DFT results

| Compound | Symmetry | Method | Result |
|---|---|---|---|
| thallium(I) arsenate | P63, hexagonal | r2SCAN | elastic stiffness constant C11 16.3 GPa; elastic stiffness constant C12 3.1 GPa; elastic stiffness constant C13 9.5 GPa; elastic stiffness constant C33 31.5 GPa; elastic stiffness constant C44 13.5 GPa |
| Ag3F6Sc | P6322, hexagonal | r2SCAN with spin–orbit coupling | valence-band spin splitting 36 meV; α (VB spin splitting) 0.19 eV Å; conduction-electron spin splitting 0.00 meV |
| CaPdSn6 | Amm2, orthorhombic | r2SCAN | orbital-resolved DOS at EF for Ca 3d (eV⁻¹ per Ca atom) 0.31; orbital-resolved DOS at EF for Pd 4d (eV⁻¹ per Pd atom) 0.18; orbital-resolved DOS at EF for Sn 5s (eV⁻¹ per Sn atom) 0.067; orbital-resolved DOS at EF for Sn 5p (eV⁻¹ per Sn atom) 0.38 |
| ClLuO3Se | Pnma, orthorhombic | r2SCAN | electron occupation of the 3p subshell per chlorine atom 5.5; Cl 3p-band center vs. VBM (occupied states) -1.24 eV; electron occupation of the 2p subshell per oxygen atom 4.9; O 2p-band center vs. VBM (occupied states) -2.52 eV |
| CsI3Na2 | Immm, orthorhombic | r2SCAN+rVV10 shifted to the HSE06 gap | threshold energy for direct absorption of 1 per micrometer 4.72 eV; calculated absorption onset energy minus bandgap 0.12 eV; threshold energy for direct absorption of 10 per micrometer 5.40 eV; direct optical absorption coefficient α at λ = 589 nm 0.00 per μm; η_max of an ideal 0.5 μm thick solar cell (direct transitions only) 0.0 % |
| Sc3Zn4In2 | C2/m | r2SCAN | closest Zn–Zn contact distance 2.48 Å; closest Zn–In contact distance 2.66 Å; closest Sc–Zn contact distance 2.83 Å |
| Br6CaRbU | P-31c, trigonal | HSE06 | calculated minimum direct band gap 3.30 eV |
| GaRh2Y2 | C2/c, monoclinic | r2SCAN | absolute value of eQV_zz/h at the gallium nucleus 24.8 MHz; frequency of the uppermost Ga NQR line 12.4 MHz |
| Ti2VGe6 | C222 | r2SCAN | K0 132 GPa |
| F6HoTl | R-3, rhombohedral | r2SCAN | energy separation between the two highest valence bands 0.00 eV |
| Au2GdZn3 | P6/mmm, hexagonal | r2SCAN | electron occupation of the 3d subshell per zinc atom 10; centroid of the occupied Zn 3d PDOS (EF = 0) -7.64 eV |
| H5In2Re | I4mm, tetragonal | HSE06 | calculated minimum direct band gap 2.10 eV; bandgap calculated with spin–orbit coupling (SOC) 1.68 eV; calculated minimum vertical band gap in the presence of SOC 2.01 eV |